DFT results

Calculations on the aqueous oxidation of the Ge-Si bond of GeF3-SiH3 (a cluster model of SiGe) by peracetic acid (3 further explicit waters, etchant at 1 mol/L, multistep oxidation) with ωB97M-V/SMD//B3LYP-D4 (remark: this method missed its lab check) yield a G(reactant complex) − G(separated reactants) at 25 °C of 18.6 kJ mol⁻¹, a Gibbs energy of the first transition state relative to the separated reactants (Si-O forms, Ge-Si breaks and H transfer, 25 °C) of 28.6 kJ/mol, a Gibbs free energy of the intermediate (bond cleaved, nothing in its place) relative to the separated reactants at 25 °C of -58.9 kJ mol⁻¹, a Gibbs energy of the second transition state relative to the separated reactants (2 Ge-O bonds form, O-O breaks and 2 H transfers, 25 °C) of 19.0 kJ/mol and a Gibbs energy ΔG of the post-reactive complex relative to the reactants at infinite separation (25 °C) of -457.6 kJ mol⁻¹.

With ωB97M-V/SMD//B3LYP-D4, we obtain for the aqueous cleavage of the Si-N bond of Si(NHSiH3)2F-NHSiH3 (a cluster model of silicon nitride) by water (helped by ethylenediamine) (3 further explicit waters, etchant at 1 mol/L, associative path) (remark: this method missed its lab check) a G(reactant complex) − G(separated reactants) at 25 °C of 24.8 kJ mol⁻¹, a ΔG_TS1 relative to the sum of the isolated reactants (Si–O bond making, T = 25 °C) of 43.2 kJ mol⁻¹, a free energy of intermediate 1 (adduct) at 25 °C with respect to the separated reactants of 27.9 kJ mol⁻¹, a ΔG of the second intermediate vs. separated reactants (adduct, 25 °C) of 4.2 kJ mol⁻¹, a free energy of the third activated complex (H transfer) relative to the sum of the individual reactant free energies at 25 °C of 32.3 kJ mol⁻¹ and a free energy of adduct intermediate IM3 with respect to the isolated reactants at 25 °C of 10.0 kJ mol⁻¹.

Calculations on aqueous-phase scission of the silicon–oxygen bond in Si(OSiH3)3-OSiH3 (a molecular model for SiO2) by the HF2⁻ ion (3 extra explicit H2O, [etchant] = 1 M, associative pathway) with PBE0-D3(BJ)/SMD//B3LYP-D4 (remark: this method missed its lab check) yield a G(reactant complex) − G(separated reactants) at 25 °C of 38.8 kJ mol⁻¹, a ΔG_TS1 relative to the sum of the isolated reactants (Si–F bond making, T = 25 °C) of 64.0 kJ mol⁻¹, a free energy of intermediate 1 (adduct) at 25 °C with respect to the separated reactants of 45.4 kJ mol⁻¹, a ΔG of the second intermediate vs. separated reactants (adduct, 25 °C) of 48.8 kJ mol⁻¹, a ΔG(TS3, Si–O cleavage) vs. separated reactants at 25 °C of 64.8 kJ mol⁻¹ and a Gibbs energy ΔG of the post-reactive complex relative to the reactants at infinite separation (25 °C) of 27.0 kJ mol⁻¹.

Calculations on F⁻-induced Si–H bond scission in the SiGe model cluster Si(GeH3)2F–H in water (3 extra explicit H2O, [etchant] = 1 M, associative pathway) with ωB97M-V/SMD//B3LYP-D4 (remark: this method missed its lab check) yield a G(reactant complex) − G(separated reactants) at 25 °C of 28.7 kJ mol⁻¹, a ΔG of the adduct intermediate with respect to the separate reactants at 25 °C of 0.9 kJ mol⁻¹, a Gibbs free energy of TS2 (Si–H bond cleavage with H transfer) relative to the separated reactants at 25 °C of 97.6 kJ mol⁻¹ and a Gibbs energy ΔG of the post-reactive complex relative to the reactants at infinite separation (25 °C) of -76.4 kJ mol⁻¹.

Calculations on the aqueous In–Sb oxidation reaction between Br2 and the In(OH)2(H2O)–SbH2 molecular cluster model of InSb (3 further explicit waters, etchant at 1 mol/L) with r2SCAN-D4/SMD//B3LYP-D4 (remark: this method missed its lab check; includes the metal's uptake of water; the metal may hold too few waters) yield a G(reactant complex) − G(separated reactants) at 25 °C of -23.3 kJ mol⁻¹ and a Gibbs energy ΔG of the post-reactive complex relative to the reactants at infinite separation (25 °C) of -273.1 kJ mol⁻¹.

Calculations on the aqueous oxidation of the Si-Si bond of Si(AsH2)(SiH3)(OH)-SiH3 (a cluster model of silicon with arsenic) by H2O2 (explicit solvation by 3 extra waters, 1 molar etchant, oxidation in more than one elementary step) with ωB97M-V/SMD//B3LYP-D4 (remark: this method missed its lab check) yield a G(reactant complex) − G(separated reactants) at 25 °C of 22.5 kJ mol⁻¹, a ΔG of the adduct intermediate with respect to the separate reactants at 25 °C of 82.7 kJ mol⁻¹, a ΔG‡ of TS2 for Si–O formation with Si–Si cleavage, O–O cleavage and H transfer at 25 °C, measured from the separated reactants of 108.9 kJ mol⁻¹ and a Gibbs energy ΔG of the post-reactive complex relative to the reactants at infinite separation (25 °C) of -503.9 kJ mol⁻¹.

With ωB97M-V/SMD//B3LYP-D4, we obtain for the aqueous cleavage of the Si-Si bond of SiHF-Si on an edge of a ten-atom cage cut from silicon and capped with H, as on a (100) face (a cluster model of silicon) by OH⁻ (3 further explicit waters, etchant at 1 mol/L, associative path) (remark: this method missed its lab check) a G(reactant complex) − G(separated reactants) at 25 °C of 37.5 kJ mol⁻¹, a free energy of intermediate 1 (adduct) at 25 °C with respect to the separated reactants of -28.4 kJ mol⁻¹, a relative Gibbs energy ΔG of INT2 (bond cleaved, incoming group bound to the central atom, 25 °C, separated reactants as zero) of -27.9 kJ mol⁻¹, a free energy of the third activated complex (H transfer) relative to the sum of the individual reactant free energies at 25 °C of -12.8 kJ mol⁻¹ and a Gibbs energy ΔG of the post-reactive complex relative to the reactants at infinite separation (25 °C) of -100.6 kJ mol⁻¹.

With r2SCAN-D4/SMD//B3LYP-D4, we obtain for the Si-N bond-breaking reaction in wet etching of silicon nitride by aqueous HF plus H3O⁺ (cluster model Si(NH2)3-NHSiH3) (3 additional explicit water molecules, 1 M preassociated etchant, associative pathway) (remark: this method missed its lab check) a G(reactant complex) − G(separated reactants) at 25 °C of -39.8 kJ mol⁻¹, a ΔG_TS1 relative to the sum of the isolated reactants (Si–F bond making, T = 25 °C) of -25.5 kJ mol⁻¹, a free energy of intermediate 1 (adduct) at 25 °C with respect to the separated reactants of -111.1 kJ mol⁻¹, a relative free energy of TS2 at 25 °C (Si-O bond formation, separated reactants taken as zero) of -78.7 kJ mol⁻¹, a ΔG of the second intermediate vs. separated reactants (adduct, 25 °C) of -90.9 kJ mol⁻¹ and a ΔG(TS3, 2 H transfers) vs. separated reactants at 25 °C of -92.1 kJ mol⁻¹.

With ωB97M-V/C-PCM//B3LYP-D4, we obtain for Si-Si bond cleavage in SiH(SiH3)(OH)-SiH3 (a cluster model of silicon) by H3PO4 in aqueous solution (1 M etchant, +3 explicit H2O, direct reaction, no adduct formed) (remark: this method missed its lab check) a G(reactant complex) − G(separated reactants) at 25 °C of 29.0 kJ mol⁻¹, a ΔGTS vs. isolated reactants (Si–O formation + Si–Si scission + 2 H transfers, T = 25 °C) of 112.9 kJ mol⁻¹ and a Gibbs energy ΔG of the post-reactive complex relative to the reactants at infinite separation (25 °C) of -76.1 kJ mol⁻¹.

With ωB97M-V/C-PCM//B3LYP-D4, we obtain for the aqueous cleavage of the Si-N bond of Si(NHSiH3)3-NH2 (a cluster model of silicon nitride) by water (helped by acetic acid) (3 extra explicit H2O, [etchant] = 1 M, associative pathway) (remark: this method missed its lab check) a G(reactant complex) − G(separated reactants) at 25 °C of 9.5 kJ mol⁻¹, a ΔG_TS1 relative to the sum of the isolated reactants (Si–O bond making, T = 25 °C) of 49.7 kJ mol⁻¹, a free energy of intermediate 1 (adduct) at 25 °C with respect to the separated reactants of 35.2 kJ mol⁻¹, a ΔG of the second intermediate vs. separated reactants (adduct, 25 °C) of 23.0 kJ mol⁻¹ and a Gibbs energy ΔG of the post-reactive complex relative to the reactants at infinite separation (25 °C) of -41.0 kJ mol⁻¹.

Calculations on the aqueous cleavage of the Si-F bond of Si(OSiH3)3-F (a cluster model of fluorinated SiO2) by OH⁻ (3 extra explicit H2O, [etchant] = 1 M, associative pathway) with LC-ωPBE-D3(BJ)/SMD//B3LYP-D4 (remark: this method missed its lab check) yield a G(reactant complex) − G(separated reactants) at 25 °C of 38.1 kJ mol⁻¹, a ΔG of the adduct intermediate with respect to the separate reactants at 25 °C of -21.5 kJ mol⁻¹, a relative free energy of TS2 at 25 °C (Si-F cleavage, separated reactants taken as zero) of -11.9 kJ mol⁻¹ and a Gibbs energy ΔG of the post-reactive complex relative to the reactants at infinite separation (25 °C) of -30.1 kJ mol⁻¹.

With ωB97M-V/SMD//B3LYP-D4, we obtain for the aqueous cleavage of the Ge-N bond of Ge(OH)3-NH2 (a cluster model of the oxidised surface of a nitride of Ge) by H2O2 (keeping its O-O bond) (3 further explicit waters, etchant at 1 mol/L, associative path) (remark: this method missed its lab check) a G(reactant complex) − G(separated reactants) at 25 °C of 13.8 kJ mol⁻¹, a relative Gibbs free energy of TS1 (Ge-O bond forming and 2 H transfers, 25 °C, separated reactants set to zero) of 51.9 kJ mol⁻¹, a free energy of intermediate 1 (adduct) at 25 °C with respect to the separated reactants of -12.4 kJ mol⁻¹, a relative free energy of TS2 at 25 °C (Ge-O bond formation, separated reactants taken as zero) of 25.3 kJ mol⁻¹, a ΔG of the second intermediate vs. separated reactants (adduct, 25 °C) of 14.9 kJ mol⁻¹ and a ΔG(TS3, 3 H transfers) vs. separated reactants at 25 °C of 37.2 kJ mol⁻¹.

With ωB97M-V/C-PCM//B3LYP-D4, we obtain for the reaction in which H2PO4⁻ helps water split the Si–N bond of the silicon nitride model fragment SiF3-N(SiH3)2 in an aqueous medium (3 extra explicit H2O, [etchant] = 1 M, associative pathway) (remark: this method missed its lab check) a G(reactant complex) − G(separated reactants) at 25 °C of 32.1 kJ mol⁻¹, a Gibbs energy of activation for TS1 measured from the separated reactants (Si-O formation and H transfer, 25 °C) of 39.1 kJ mol⁻¹, a free energy of intermediate 1 (adduct) at 25 °C with respect to the separated reactants of -21.5 kJ mol⁻¹, a relative free energy of TS2 at 25 °C (Si-O bond formation, separated reactants taken as zero) of 1.6 kJ mol⁻¹, a ΔG of the second intermediate vs. separated reactants (adduct, 25 °C) of -14.8 kJ mol⁻¹ and a Gibbs free energy of TS3 (Si-O bond cleavage and H transfer) relative to the separated reactants at 25 °C of 16.9 kJ mol⁻¹.

Calculations on the reaction of [BF2(OH)-OH]⁻ with HF in water that breaks the B-O bond of the anion (3 additional explicit water molecules, 1 M etchant, dissociative pathway) with PBE0-D3(BJ)/SMD//B3LYP-D4 (remark: this method missed its lab check) yield a G(reactant complex) − G(separated reactants) at 25 °C of 3.9 kJ mol⁻¹, a Gibbs free energy of the intermediate (bond cleaved, nothing in its place) relative to the separated reactants at 25 °C of 54.4 kJ mol⁻¹ and a Gibbs energy ΔG of the post-reactive complex relative to the reactants at infinite separation (25 °C) of -12.0 kJ mol⁻¹.

With PBE0-D3(BJ)/SMD//B3LYP-D4, we obtain for the aqueous cleavage of the Si-Si bond of SiH-Si under the dimer of a nine-atom cage cut from Si(100) and capped with H (a cluster model of silicon) by F⁻ (1 M etchant, +3 explicit H2O, direct reaction, no adduct formed) (remark: this method missed its lab check) a G(reactant complex) − G(separated reactants) at 25 °C of 31.6 kJ mol⁻¹, a Gibbs free energy change from the isolated reactants to the first transition state, where the silicon–fluorine bond forms and the silicon–silicon bond breaks, at 25 °C of 107.6 kJ mol⁻¹, a G_rel of the intermediate after bond scission and attachment of a new group to the center (25 °C, reference: separated reactants) of 92.3 kJ mol⁻¹, a Gibbs energy ΔG of transition state 2 (transfer of hydrogen) relative to the infinitely separated reactants at 25 °C of 122.6 kJ mol⁻¹ and a Gibbs energy ΔG of the post-reactive complex relative to the reactants at infinite separation (25 °C) of 3.5 kJ mol⁻¹.

With PBE0-D3(BJ)/SMD//B3LYP-D4, we obtain for aqueous-phase silicon–oxygen bond cleavage by OH⁻ in hydrogen silsesquioxane modeled as the SiH2(OH)–OSiH3 cluster (3 extra explicit H2O, [etchant] = 1 M, associative pathway) (remark: this method missed its lab check) a G(reactant complex) − G(separated reactants) at 25 °C of -15.2 kJ mol⁻¹, a relative Gibbs free energy of TS1 (Si-O bond forming and 2 H transfers, 25 °C, separated reactants set to zero) of 33.5 kJ mol⁻¹, a ΔG of the adduct intermediate with respect to the separate reactants at 25 °C of 10.0 kJ mol⁻¹, a relative free energy of TS2 at 25 °C (Si-O cleavage, separated reactants taken as zero) of 20.0 kJ mol⁻¹ and a Gibbs energy ΔG of the post-reactive complex relative to the reactants at infinite separation (25 °C) of -18.0 kJ mol⁻¹.

Calculations on the aqueous-phase peroxyacetic acid oxidation of the Si-H bond in a SiH2(GeH3)-H cluster representing SiGe (explicit solvation by 3 extra waters, 1 molar etchant, oxidation in more than one elementary step) with PBE0-D3(BJ)/SMD//B3LYP-D4 (remark: this method missed its lab check) yield a G(reactant complex) − G(separated reactants) at 25 °C of 23.3 kJ mol⁻¹, a ΔG of the adduct intermediate with respect to the separate reactants at 25 °C of 83.5 kJ mol⁻¹, a ΔG(25 °C) for separated reactants → TS2 (Si–H and O–O cleavage with H–O formation and H transfer) of 115.8 kJ mol⁻¹ and a Gibbs energy ΔG of the post-reactive complex relative to the reactants at infinite separation (25 °C) of -392.6 kJ mol⁻¹.

With ωB97M-V/SMD//B3LYP-D4, we obtain for aqueous Ge–H oxidation of germanium, modeled as a GeH(GeH3)(OH)-H cluster, with H2O2 as the oxidant (etchant conc. 1 M, single-step oxidation, 3 added explicit H₂O) (remark: this method missed its lab check) a G(reactant complex) − G(separated reactants) at 25 °C of 22.5 kJ mol⁻¹ and a Gibbs energy ΔG of the post-reactive complex relative to the reactants at infinite separation (25 °C) of -363.8 kJ mol⁻¹.

Calculations on the aqueous In(OH)2(H2O)-NH2 + HF reaction (In–N cleavage, InN cluster model) (3 extra explicit H2O, [etchant] = 1 M, incoming ligand coordinates to the metal first) with PBE0-D3(BJ)/SMD//B3LYP-D4 (remark: this method missed its lab check; includes the metal's uptake of water; the metal may hold too few waters) yield a G(reactant complex) − G(separated reactants) at 25 °C of -22.3 kJ mol⁻¹, a ΔG_TS1 relative to the sum of the isolated reactants (In–F bond making, T = 25 °C) of -3.1 kJ mol⁻¹, a ΔG(INT) relative to isolated reactants (bond unbroken, new metal-bound group other than H₂O, T = 25 °C) of -30.9 kJ mol⁻¹, a relative free energy of TS2 at 25 °C (In-N cleavage, separated reactants taken as zero) of 16.5 kJ mol⁻¹ and a Gibbs energy ΔG of the post-reactive complex relative to the reactants at infinite separation (25 °C) of -12.0 kJ mol⁻¹.

Calculations on H3PO4-facilitated splitting of the B(OH)2-OSi(OH)3 cluster (borosilicate glass model) at its B-O linkage by a water molecule in aqueous medium (3 extra explicit H2O, [etchant] = 1 M, associative pathway) with LC-ωPBE-D3(BJ)/SMD//B3LYP-D4 (remark: this method missed its lab check) yield a G(reactant complex) − G(separated reactants) at 25 °C of 18.3 kJ mol⁻¹, a ΔG_TS1 relative to the sum of the isolated reactants (B–O bond making, T = 25 °C) of 47.1 kJ mol⁻¹, a free energy of intermediate 1 (adduct) at 25 °C with respect to the separated reactants of 38.3 kJ mol⁻¹, a ΔG of the second intermediate vs. separated reactants (adduct, 25 °C) of 51.2 kJ mol⁻¹ and a Gibbs energy ΔG of the post-reactive complex relative to the reactants at infinite separation (25 °C) of 31.7 kJ mol⁻¹.

Calculations on the aqueous SiH(GeH3)(OH)-GeH3 + HF reaction (Si–Ge cleavage, SiGe cluster model) (3 extra explicit H2O, [etchant] = 1 M, associative pathway) with r2SCAN-D4/SMD//B3LYP-D4 (remark: this method missed its lab check) yield a G(reactant complex) − G(separated reactants) at 25 °C of 12.7 kJ mol⁻¹, a relative Gibbs free energy of TS1 (Si-F bond forming and 2 H transfers, 25 °C, separated reactants set to zero) of 50.1 kJ mol⁻¹, a free energy of intermediate 1 (adduct) at 25 °C with respect to the separated reactants of 47.5 kJ mol⁻¹, a relative free energy of TS2 at 25 °C (Si-Ge cleavage, separated reactants taken as zero) of 66.6 kJ mol⁻¹, a relative Gibbs energy ΔG of INT2 (bond cleaved, incoming group bound to the central atom, 25 °C, separated reactants as zero) of 49.3 kJ mol⁻¹ and a Gibbs energy ΔG of the post-reactive complex relative to the reactants at infinite separation (25 °C) of -74.1 kJ mol⁻¹.

With ωB97M-V/C-PCM//B3LYP-D4, we obtain for the Si(OSiH3)3-NHSiH3 + HF2⁻ reaction in water (Si–N cleavage, silicon oxynitride cluster model) (3 extra explicit H2O, [etchant] = 1 M, associative pathway) (remark: this method missed its lab check) a G(reactant complex) − G(separated reactants) at 25 °C of 35.2 kJ mol⁻¹, a ΔG_TS1 relative to the sum of the isolated reactants (Si–F bond making, T = 25 °C) of 55.8 kJ mol⁻¹, a free energy of intermediate 1 (adduct) at 25 °C with respect to the separated reactants of 34.7 kJ mol⁻¹, a Gibbs energy ΔG of transition state 2 (transfer of hydrogen) relative to the infinitely separated reactants at 25 °C of 48.2 kJ mol⁻¹, a ΔG of the second intermediate vs. separated reactants (adduct, 25 °C) of 24.8 kJ mol⁻¹ and a ΔG(TS3, Si–N cleavage) vs. separated reactants at 25 °C of 40.0 kJ mol⁻¹.

With LC-ωPBE-D3(BJ)/SMD//B3LYP-D4, we obtain for Si-O bond breaking by HF(aq) plus H3O⁺(aq) in SiO2 modeled as a Si(OSiH3)2(OH)-OSiH3 cluster (3 additional explicit water molecules, 1 M preassociated etchant, associative pathway) (remark: this method missed its lab check) a G(reactant complex) − G(separated reactants) at 25 °C of 25.7 kJ mol⁻¹, a Gibbs energy of activation for TS1 measured from the separated reactants (Si-F formation and H transfer, 25 °C) of 73.8 kJ mol⁻¹, a free energy of intermediate 1 (adduct) at 25 °C with respect to the separated reactants of 53.8 kJ mol⁻¹, a Gibbs energy ΔG of transition state 2 (transfer of hydrogen) relative to the infinitely separated reactants at 25 °C of 53.5 kJ mol⁻¹, a ΔG of the second intermediate vs. separated reactants (adduct, 25 °C) of 41.9 kJ mol⁻¹ and a Gibbs energy ΔG of the post-reactive complex relative to the reactants at infinite separation (25 °C) of 24.4 kJ mol⁻¹.

Calculations on the aqueous cleavage of the Si-Sb bond of SiH2(OH)-SbH2 (a cluster model of antimony-doped silicon) by HF (3 further explicit waters, etchant at 1 mol/L, associative path) with LC-ωPBE-D3(BJ)/SMD//B3LYP-D4 (remark: this method missed its lab check) yield a G(reactant complex) − G(separated reactants) at 25 °C of 20.5 kJ mol⁻¹, a relative Gibbs free energy of TS1 (Si-F bond forming and 2 H transfers, 25 °C, separated reactants set to zero) of 52.6 kJ mol⁻¹, a free energy of intermediate 1 (adduct) at 25 °C with respect to the separated reactants of 53.3 kJ mol⁻¹, a relative Gibbs energy ΔG of INT2 (bond cleaved, incoming group bound to the central atom, 25 °C, separated reactants as zero) of 41.4 kJ mol⁻¹ and a Gibbs energy ΔG of the post-reactive complex relative to the reactants at infinite separation (25 °C) of -64.9 kJ mol⁻¹.